DFT results

Calculations on Ni$_5$O$_6$ [C2/m, No. 12] with r2SCAN+U yield a maximum local magnetic moment of 1.81 μB, a saturation magnetisation μ_0M_s of 0.00 T and an energy change from FM to the most stable non-FM ordering of -74 meV per magnetic atom.
Calculations on pyrochlore Mn$_2$Sc$_2$O$_7$ with r2SCAN meta-GGA (remark: the magnetic order is undecided) yield a maximum local magnetic moment of 2.53 μB and a saturation magnetisation μ_0M_s of 0.64 T.
Calculations on KCr2F7 [Imma] with r2SCAN+U yield a maximum local magnetic moment of 2.40 μB, a saturation magnetisation μ_0M_s of 0.00 T and an energy change from FM to the most stable non-FM ordering of -7 meV per magnetic atom.
Calculations on KMnRuBr$_6$ [P312, No. 149] with r2SCAN+U+rVV10 (remark: the magnetic order is undecided) yield a maximum local magnetic moment of 4.53 μB, a saturation magnetisation μ_0M_s of 0.17 T and an energy change from FM to the most stable non-FM ordering of 0.0 meV per magnetic atom.
With r2SCAN+rVV10, we obtain for NaRuO2 [R-3m] (remark: the magnetic order is undecided) a maximum local magnetic moment of 0.68 μB, a saturation magnetisation μ_0M_s of 0.27 T, a magnitude of the spin polarization at the Fermi level of 100 % and an energy change from FM to the most stable non-FM ordering of 0.0 meV per magnetic atom.
Calculations on CuInGaO4 [P2/m] with r2SCAN meta-GGA yield a maximum local magnetic moment of 0.67 μB, a saturation magnetisation μ_0M_s of 0.00 T and an energy change from FM to the most stable non-FM ordering of -5 meV per magnetic atom.
With r2SCAN meta-GGA, we obtain for Mn$_4$SbTe$_3$ [P6$_3$/mmc, No. 194] a maximum local magnetic moment of 4.27 μB, a saturation magnetisation μ_0M_s of 0.00 T, a magnitude of the spin polarization at the Fermi level of 0.0 % and an energy change from FM to the most stable non-FM ordering of -74 meV per magnetic atom.
Calculations on Li$_3$Ni$_2$TaO$_6$ [Fddd, No. 70] with r2SCAN+U yield a maximum local magnetic moment of 1.67 μB, a saturation magnetisation μ_0M_s of 0.00 T and an energy change from FM to the most stable non-FM ordering of -44 meV per magnetic atom.